According to HSE06, Ti<sub>3</sub>AlC<sub>2</sub> MAX phase (+1.5% shear strain between [1-100] and [0001]) has a theoretical energy band gap of 0.00 eV. Experiment gives unstrained Ti3AlC2 (MAX phase, P63/mmc) a band gap of 0 eV (a metal, no gap).

At the HSE03 level, BSe (R-3m) (at 4 GPa) shows a theoretical energy band gap of 2.04 eV.

At the HSE03 level, tetragonal K<sub>3</sub>FeO<sub>4</sub> (I4/mmm, no. 139) shows a theoretical energy band gap of 0.93 eV.

According to HSE06, α-UH2O4 ((100) plane strained biaxially by +2%) has a theoretical energy band gap of 4.00 eV.

According to PBEsol, orthorhombic LaSc<sub>2</sub>Si<sub>4</sub> (Immm, no. 71) has a theoretical energy band gap of 0.00 eV.

At the HSE06+D3 level, monoclinic C<sub>2</sub>H<sub>6</sub>Cd (P2<sub>1</sub>/c, no. 14) (at 0.5 GPa) shows a theoretical energy band gap of 4.89 eV.

At the HSE06 level, orthorhombic Ti<sub>4</sub>NbW<sub>3</sub>Cu<sub>4</sub> (Amm2, no. 38) shows a theoretical energy band gap of 0.00 eV.

At the HSEsol level, tetragonal In<sub>5</sub>P<sub>2</sub>AsSb<sub>2</sub> (I-4m2, no. 119) shows a theoretical energy band gap of 0.26 eV.

At the optB88-vdW level, orthorhombic Ta<sub>3</sub>NbW<sub>2</sub>Cu<sub>2</sub> (Pmm2, no. 25) shows a theoretical energy band gap of 0.00 eV.

According to PBEsol, rhombohedral Hf<sub>3</sub>In<sub>2</sub> (R-3m, no. 166) has a theoretical energy band gap of 0.00 eV.

At the evGW0@r2SCAN level, NiAs-type BeSe (at 6 GPa) shows a theoretical energy band gap of 1.05 eV. Experimentally, BeSe (F-43m) at ambient pressure has a band gap of 4.2 eV.

At the PBEsol+SOC level, RbNdS2 (R-3m) shows a theoretical energy band gap of 0.16 eV.

At the MS0 level, tetragonal Ag<sub>5</sub>Cu<sub>3</sub> (I4mm, no. 107) shows a theoretical energy band gap of 0.00 eV.

According to B1WC, orthorhombic Na<sub>2</sub>PbI<sub>4</sub> (Imma, no. 74) (Imma order with 62% unlike pairs) has a theoretical energy band gap of 2.12 eV.

At the OFR2 level, monoclinic Ti<sub>3</sub>NbFe (C2/m, no. 12) (at 8 GPa) shows a theoretical energy band gap of 0.00 eV.

At the DD-r2SCANH level, monoclinic GeIBr<sub>2</sub> (C2/m, no. 12) (at 1 GPa) shows a theoretical energy band gap of 3.99 eV.

At the WC level, hexagonal HgScAu (P6<sub>3</sub>/mmc, no. 194) shows a theoretical energy band gap of 0.00 eV.

At the PBEsol+DMFT level, VO (R-3m) (started as C2/m) shows a theoretical energy band gap of 0.00 eV.

According to AM05, rhombohedral Mg<sub>3</sub>Hg<sub>2</sub>STe<sub>4</sub> (R3m, no. 160) has a theoretical energy band gap of 0.42 eV.

At the mBEEF level, tetragonal Ca<sub>2</sub>TiO<sub>4</sub> (P4<sub>1</sub>22, no. 91) (+1.5% uniaxial strain along [001]) shows a theoretical energy band gap of 3.79 eV.

According to HSE06, triclinic V<sub>3</sub>Se<sub>4</sub> (P-1, no. 2) (+2.25% uniaxial strain along [100], other dimensions held) (remark: doubtful) has a theoretical energy band gap of 0.00 eV.

According to HSE06+D3(BJ), α-Bi<sub>2</sub>SeO<sub>5</sub> has a theoretical energy band gap of 4.11 eV.

At the HSE06 level, tetragonal IrNi<sub>6</sub>Au (P4/mmm, no. 123) shows a theoretical energy band gap of 0.00 eV.

At the r2SCAN+rVV10 level, rhombohedral Co<sub>3</sub>Cu<sub>2</sub>AgSb<sub>6</sub> (R-3, no. 148) (on the lattice of Co3AgPd2Sb6) shows a theoretical energy band gap of 0.00 eV.